First-principles data

HSE06 predicts that CuRbCl2 (space group R-3m) has a computed least direct gap of 5.07 eV and a computed band gap with spin-orbit coupling of 4.74 eV.
HSE06 predicts that HfP2Se6 (space group Fdd2) has a computed least direct gap of 2.65 eV, a computed band gap with spin-orbit coupling of 2.55 eV and a computed least direct gap with spin-orbit coupling of 2.61 eV.
HSE06 predicts that AlAgSeS (space group I2_12_12_1) has a computed least direct gap of 2.74 eV and a computed band gap with spin-orbit coupling of 2.64 eV.
HSE06 gives SrLaAuSe3 (space group P21/m) a computed least direct gap of 0.96 eV, a computed band gap with spin-orbit coupling of 0.91 eV and a computed least direct gap with spin-orbit coupling of 0.91 eV.
HSE06 gives CdLiSb (space group F-43m) a computed least direct gap of 1.05 eV, a computed band gap with spin-orbit coupling of 0.82 eV and a computed least direct gap with spin-orbit coupling of 0.82 eV.
r2SCAN+rVV10 gives HgHfSe2 (space group R-3m) a computed least direct gap of 0.61 eV and a computed band gap with spin-orbit coupling of 0.58 eV.
r2SCAN predicts that NpCoPb2O8 (space group Cmmm) has a computed least direct gap of 0.48 eV and a computed band gap with spin-orbit coupling of 0.47 eV.
HSE06 gives AuLuEuTe3 (space group P2_1/m) a computed least direct gap of 0.44 eV.
HSE06 predicts that ordered K0.5Na0.5InBr2 (space group P2/m) has a computed least direct gap of 3.13 eV and a computed band gap with spin-orbit coupling of 2.96 eV.
GW (G₀W₀@r2SCAN) predicts that pyrochlore Sc2Mn2O7 has a computed least direct gap of 3.35 eV, a computed band gap with spin-orbit coupling of 3.15 eV, a distance between the two spins' valence tops of 0.00 eV, a distance between the two spins' conduction bottoms of 0.42 eV, a quasiparticle weight at valence top of 0.71 and a quasiparticle weight at conduction bottom of 0.71.
HSE06 predicts that cubic perovskite rubidium lead fluoride (space group Pm-3m) has a computed least direct gap of 3.95 eV, a computed band gap with spin-orbit coupling of 2.75 eV and a computed least direct gap with spin-orbit coupling of 2.75 eV.
HSE06 predicts that Th3As2N2 (space group C2/m) has a computed least direct gap of 1.35 eV, a computed band gap with spin-orbit coupling of 0.95 eV and a computed least direct gap with spin-orbit coupling of 1.12 eV.